| Compound | Symmetry | Case | Method | Remark | Result |
|---|---|---|---|---|---|
| aqueous-phase hydrolysis of the Ge-O linkage by H3O⁺ in the Ge(OGeH3)(OH)2-OGeH3 cluster representing GeO2 | - | 3 extra explicit H2O, [etchant] = 1 M, associative pathway | ωB97M-V/C-PCM//B3LYP-D4 | this method missed its lab check; the change with temperature is unreliable; probably too high, as the hydronium must stay beside the bond | log10 of the Eyring rate per bond in s⁻¹ (80 °C, 1 mol/L of etchant) 3.2; log10 of the Eyring rate per bond in s⁻¹ (160 °C, 1 mol/L of etchant) 2.9 |
| amorphous Ga-Zn oxide (Ga:Zn = 5:1) | - | O atom (neighbours Ga at 1.77 Å (which has 4 O), Ga at 1.79 Å (4 O); 2.09 Å from the defect) at an O vacancy (charge +2; the missing O was bonded to 3 Ga; nearest metals Ga at 1.6 Å, Ga at 2.2 Å, Ga at 2.6 Å, Ga at 3.3 Å and Ga at 3.4 Å), 1 eV broadening, energy scale calibrated to ZnO's measured peak | LAK with a full core hole on r2SCAN geometries | not checked against measurements; a learned potential made the glass; includes a lasting rearrangement of the glass | peak cross-section of the O K-edge absorption (the only peak) 1.19 Mb |
| reaction Cu(hfac)(vtms)(g) + 7/2 [AlH(CH3)2]2(g) → CuAl2(s) + Al(hfac)(CH3)2(g) + 4 Al(CH3)3(g) + vtms(g) + 7/2 H2(g) | - | hfac: hexafluoroacetylacetonate, vtms: vinyltrimethylsilane, SiC5H12 | ωB97M(2) with measured sublimation enthalpies and rev-vdW-DF2's formation energy of the solid | the same calculation in ωB97M-V missed its lab check | reaction enthalpy at 298 K 0.08 eV |
| cubic CuZn | Pm-3m | under uniaxial tension along [100], all other stress components relaxed | DFT (PBEsol) | so low a stress is rough, and there may be a later peak | true tensile stress (at 1% tensile strain) 0.15 GPa; true tensile stress (at 2.5% tensile strain) 0.47 GPa; true tensile stress (at 3.1% tensile strain) 0.54 GPa; true tensile stress (at 3.8% tensile strain) 0.56 GPa; true tensile stress (at 4.1% tensile strain) 0.55 GPa; true tensile stress (at 4.4% tensile strain) 0.54 GPa |
| the reaction Ru(CH2CHCH2)2(cod)* + H* → Ru(CH2CHCH2)(cod)* + CH3CHCH2* on Ru(0001) precovered with 10.1 H per nm² | - | 1.59 nm² cell, cod: 1,5-cyclooctadiene | harmonic transition-state theory on r2SCAN+rVV10//rev-vdW-DF2 | the same calculation in rev-vdW-DF2 missed its lab check on clean surfaces' barriers; the search may have missed a lower arrangement of the layer; only an estimate, as no saddle converged; may be too fast, as any rise to the separated fragments isn't counted | log10 of the forward rate constant in s⁻¹ (200 °C, per site at unit coverages) 0.5; log10 of the forward rate constant in s⁻¹ (300 °C, per site at unit coverages) 2.9; log10 of the forward rate constant in s⁻¹ (400 °C, per site at unit coverages) 4.6 |
| reaction TiCpCl3* → TiCl3* + (Cp)* on Al-terminated γ-TiAl(110) precovered with 19.0 Ti per nm² | - | surface cell area 1.37 nm² | harmonic transition-state theory on rev-vdW-DF2 | this method missed its lab check on clean surfaces' barriers; the surface itself rearranges; the layer rearranges into a lower form than its reference; an adsorbed state may be short-lived; it may split as it lands; the barrier may be far too high, as the path may not begin at the reactant's lowest pose; the path may rise further; only an estimate, as no saddle converged; may be too fast, as any rise to the separated fragments isn't counted | log10 of the forward rate constant in s⁻¹ (200 °C) 4.2; log10 of the forward rate constant in s⁻¹ (300 °C) 5.7; log10 of the forward rate constant in s⁻¹ (400 °C) 6.7 |
| a-InZnO (In:Zn = 1:3) | - | Zn atom (bonded to 4 O; 3.94 Å from the defect) at an O vacancy with one H 4.1 Å away (charge -1; as H on metal; the missing O was bonded to 1 In and 3 Zn; the metals nearest to the vacant site are In at 1.4 Å, Zn at 1.8 Å, Zn at 2.1 Å, Zn at 2.7 Å and Zn at 3.3 Å) | HSE06 on r2SCAN geometries | such values missed their lab check; a learned potential made the glass; it may ionize in a larger cell; metals trap two of the electrons, and in HSE06 such forms are almost never as stable as charge +1 | quadrupole coupling C_Q of ⁶⁷Zn 16.6 MHz |
| orthorhombic silicon carbodiimide nitride | Aea2 | P_i center | r2SCAN with HSE06 band edges | a lower state may be missing; such peaks were too low in GaN | emission peak if radiative (electron capture at charge 0) 1.10 eV |
| amorphous InGaZnO_x (In/Ga/Zn molar ratio 1/4/1) | - | O atom (bonded to 2 Ga and 1 Zn; 3.72 Å from the defect) at interstitial H (charge -1; as a hydroxyl; nearest metals Zn at 2.4 Å, Ga at 2.4 Å, Ga at 2.4 Å, Ga at 2.5 Å and Ga at 2.7 Å) | r2SCAN meta-GGA | not checked against measurements; a learned potential made the glass; metals trap two of the electrons, and in HSE06 such forms are almost never as stable as charge +1; includes a lasting rearrangement of the glass; without the cell's charged background, about 0.2 eV higher per unit of positive charge; with the core hole its sign may differ | initial-state O 1s binding-energy shift (relative to its element's mean in the defect-free film) -0.18 eV; initial-state O 1s binding-energy shift (relative to the same atom without the defect) -0.06 eV |
| α-cristobalite SiO2(101) slab with 4.9 single Si–OH groups per square nanometer of surface | - | reaction In-O-H* + SiCl4 → In-O-SiCl3* + HCl (next cycle's ligand exchange; following O-H* + InMe3 → O-InMe2* + CH4 and then O-InMe2* + H2O → O-InMe(OH)* + CH4 and then O-InMe(OH)* + H2O → O-In(OH)2* + CH4; the grafted In is bonded to one O and one OH of the surface), 1.63 nm² supercell | r2SCAN+rVV10 | not checked against measurements; other bonds change too; the starting surface has a lower form | reaction energy (from the separated reactants to the separated products) -0.53 eV; reaction energy (from the separated reactants to the adsorbed products, before desorption) -1.03 eV; desorption energy of the gaseous product 0.50 eV |
| α-quartz germanium(IV) oxide | P3_121 | Ag_i center, optimal growth conditions for doping, Ag at 0 eV on a chemical-potential scale where the pure element is 0 | r2SCAN with HSE06 band edges + a hydrogenic model with r2SCAN's band mass | a lower state may be missing; not checked against measurements | formation energy with Fermi level at valence band top (charge 0) 3.45 eV |
| the reaction AlHI* → AlI* + H* on Al-terminated D023-ZrAl3(110) | - | - | RPBE//rev-vdW-DF2 | this method puts whole depositions too far uphill | reaction energy (each species adsorbed separately) 0.07 eV |